First-principles data

Within GGA-PBEsol, the band of the torsion of CH3 bonded to N (mixed with the rock of CH3 bonded to N; the higher in wavenumber of 2 such; 2 modes per cell) at the reacting site after the step N-H* + HfCp(NMe2)3 → N-Hf(C5H5)(NMe2)2* + HNMe2 on (0001) face of beta-Si3N4 carrying 6.0 NH2 sites and 6.0 NH sites per nm² (cell area 1.5 nm²) (remark: such values missed their lab check in r2SCAN+rVV10; the product may have lower forms; less sure, as it couples to atoms that were held) is found to have an intensity-weighted band center in the harmonic approximation of 335 1/cm. the aqueous cleavage of the Si-C bond of Si(OH)3-CH3 (a cluster model of a low-k organosilicate) by NH2O⁻ (3 further explicit waters, etchant at 1 mol/L, associative path) was studied in ωB97M-V/SMD//B3LYP-D4 (remark: this method missed its lab check; B3LYP-D4 and ωB97M-V disagree, so the saddle may be misplaced), where its Gibbs free energy barrier at 25 °C (largest rise from the reactants or any preceding minimum) equals 136.2 kJ/mol, its log10 of the pseudo-first-order Eyring rate constant per bond in s⁻¹ at 25 °C and 1 mol/L etchant equals -11.1 and its log k_2 (Eyring, per bond, k_2 in M⁻¹ s⁻¹, 25 °C, infinite dilution) equals -8.9. Within rev-vdW-DF2, Ta(CH2)(CH3)2Cl2 on Al-terminated Al3Ta(110) is found to have a net adsorbate charge (Bader partitioning of the electron density) of -1.95 e, a Δφ on adsorption at 1.4 nm² per adsorbate of 0.38 eV and a highest unscaled harmonic adsorbate frequency ω_max of 3030 1/cm. Within r2SCAN on r2SCAN+rVV10 geometries, an unsupported c-HfO2(111) film (P-43m, 5 cation layers) (at -4.5% biaxial strain, bare, held to its symmetry) (remark: not checked against measurements; keeps its phase only while its symmetry is held) is found to have a surface energy (mean of both faces, relative to the equally strained crystal) of 0.8 J/m2, an excess energy over the strain-free bulk monoclinic polymorph (P21/c) of 491.1 meV per cation and a vacuum-level shift on going from the negatively to the positively polarised face of 0.37 eV. wurtzite AlN with Sc on 41.7% of the cation sites ((0001) film at +1% biaxial strain, one quasi-random Al28Sc20N48 cell, uniform polarization reversal through the layered hexagonal structure) was studied in GGA-PBEsol (remark: the same calculation in r2SCAN+rVV10 missed its lab check; real films switch at far lower fields), where its intrinsic coercive field from the maximum slope of the switching path, forward equals 9.3 MV/cm and its ideal coercive field from the steepest point of the switching energy profile, backward equals 9.5 MV/cm. Within r2SCAN meta-GGA, the Mn_Al-O_i pair in Al (space group Fm-3m, No. 225) (108-site supercell, pair separation 4.35 Å, 1 common host neighbor, O coordinated by 4 Al) is found to have a shortest oxygen-aluminum distance of 1.87 Å. Within optB88-vdW//rev-vdW-DF2, the reaction cyclo[CCCHCHCHCH]* → CCHCHCHCHC* on Ru(10-11) (remark: the same calculation in rev-vdW-DF2 missed its lab check) is found to have an activation energy (E_a) relative to the adsorbed reactant state of 1.34 eV. An In atom (bonded to 5 O; 3.99 Å from the defect) at an O vacancy holding one H (charge +1; as H on metal; the missing O was bonded to 1 Ga and 3 Zn; nearest metals Ga at 1.7 Å, Zn at 2.0 Å, Zn at 2.3 Å, Zn at 2.6 Å and Ga at 3.8 Å) in underdense amorphous InGaZnO4 of density 4.75 g/cm³ was studied in LAK on r2SCAN geometries (remark: such values missed their lab check, which had only other elements; a learned potential made the glass), where its ¹¹⁵In NQCC (C_Q) equals 237 MHz. Within rev-vdW-DF2, the reaction Pt(MeCp)(CH3)* → Pt(CH3)* + (MeCp)* on Si-terminated PtSi(011) (axes b < a < c) (remark: this method puts whole depositions too far uphill) is found to have a surface reaction energy ΔE, each adsorbate in its own cell of -0.31 eV. cubic NbSrO3 (r2SCAN-optimized geometry) was studied in r2SCAN + spin-orbit coupling + Boltzmann transport with a constant mean free path (remark: not checked against measurements), where its three-axis-averaged transverse orbital Δρ/ρ(0) at Bℓ = 100 T nm (ℓ the mean free path) equals 0.31 %, its three-axis-averaged transverse orbital Δρ/ρ(0) at Bℓ = 1000 T nm (ℓ the mean free path) equals 12 %, its longitudinal orbital MR (three-axis average, field × mean free path = 100 T nm) equals 0.074 % and its longitudinal orbital MR (three-axis average, field × mean free path = 1000 T nm) equals 1.6 %. W(CH3NCH2)(ads) on Si-terminated WSi2(112), tetragonal phase was studied in optB88-vdW//rev-vdW-DF2 (remark: the same calculation in rev-vdW-DF2 missed its lab check), where its E_f (vs. W(s), CH4(g), NH3(g), H2(g)) equals 1.77 eV. Within PBE0-D3(BJ)/SMD//B3LYP-D4 with 12 explicit outer waters, the aqueous equilibrium [Ge(HO2)(OH)3(H2O)] ⇌ [Ge(HO2)(OH)4]⁻ + H⁺ (ligand, in any protonation state: peroxide) (remark: the same calculation in ωB97M-V/SMD missed its lab check; the method's mean absolute error on like measurements is 2.2 log units) is found to have a pKa (25 °C) of 3.9.